First-principles data

Task: estimate the DFT-PBEsol result for a (001)-oriented Zr9O2N4 surface (No. 12).
Answer: surface energy 2.0 J/m2

Q: What does r2SCAN+rVV10 give for a (100)-oriented SiSeS surface (No. 14)?
A: The surface energy is 0.1 J/m2.

Q: What does DFT-r2SCAN give for the (112) surface of Sc-Ni-Zn compound ScNiZn (No. 62) (treated as non-magnetic)?
A: The surface energy is 1.6 J/m2.

Task: estimate the DFT-r2SCAN result for a (11-1)-oriented PtGe2Si21O48 surface (No. 5) (remark: may be polar).
Answer: surface energy 1.6 J/m2

Task: estimate the DFT-r2SCAN result for the (201) surface of CaTa2O6 (calcium tantalum oxide) (No. 200).
Answer: surface energy 1.4 J/m2

Q: What does r2SCAN+rVV10 give for the (11-4) surface of Co2AuTe4 (cobalt gold telluride) (No. 12) (treated as non-magnetic)?
A: The surface energy is 0.6 J/m2.

Q: What does r2SCAN+rVV10 give for a (111)-oriented RbSH surface (No. 11)?
A: The surface energy is 0.2 J/m2.

Q: What does DFT-r2SCAN give for the (10-1) surface of Ti4InN (C2/m)?
A: The surface energy is 1.9 J/m2.